{"formula": "InZrN2", "sg": "P4/mmm", "xc": "PET-OMat-S (machine-learned potential)", "shear modulus (Hill average) [GPa]": 65.06, "Young's modulus (Hill average) [GPa]": 174.2, "elastic constant C11 [GPa]": 298.7, "elastic constant C12 [GPa]": 134.9, "elastic constant C13 [GPa]": 121.9, "elastic constant C33 [GPa]": 267.0}
{"formula": "Sc4NiAu2Ga", "sg": "R-3m", "xc": "MACE-MPA-0 (machine-learned potential)", "shear modulus (Hill average) [GPa]": 34.76, "Young's modulus (Hill average) [GPa]": 91.81, "elastic constant C11 [GPa]": 137.4, "elastic constant C12 [GPa]": 66.77, "elastic constant C13 [GPa]": 53.72, "elastic constant C33 [GPa]": 145.2}